Calculated properties

* amorphous InGaZnO₄ quenched at 3 K/ps, O atom (neighbours Zn at 1.91 Å (which has 4 O), Zn at 1.97 Å (4 O), In at 2.08 Å (5 O), In at 2.56 Å (6 O)), pristine, quenched model 2, 1 eV broadening, energies calibrated against the measured ZnO peak: LAK with a full core hole on r2SCAN geometries (remark: such values missed their lab check; a learned potential made the glass) E_onset (O K-edge, σ = 0.25 Mb) 531.30 eV, O K-edge absorption centroid position in the 528–548 eV window 538.64 eV, 1st peak energy in O K-XANES (of 3 peaks) 533.1 eV, O K-edge absorption peak energy (2nd of 3 peaks) 538.3 eV, O K-edge XANES peak position (peak 3 of 3) 541.6 eV